Within r²SCAN, an O vacancy with 2 N in place of 2 O beside it near the interface of amorphous HfO2 on amorphous In3GaZn2O8 (0.1 Å into the amorphous HfO2 from interface 1) (remark: one site in one model; one charge is only metastable; the glass itself may hold the carrier; the defect moves or rebonds away from this site; includes a wider rearrangement of the stack; the same calculation in HSE06 missed its lab check) is found to have a Fermi level above the amorphous In₃GaZn₂O₈ VBM at which charge states +1 and 0 have equal formation energy of -0.09 eV.
an O vacancy with added 2 H near the interface of amorphous Al2O3 on amorphous In3GaZn2O8 (2.6 Å into the amorphous In3GaZn2O8 from interface 1) was studied in TASK (remark: one site in one model; a metastable level in HSE06; the glass itself may hold the carrier; the passivant doesn't stay bonded at the defect; includes a wider rearrangement of the stack; the same calculation in HSE06 missed its lab check), where its Fermi level above the amorphous In₃GaZn₂O₈ VBM at which charge states +3 and +2 have equal formation energy equals 0.93 eV.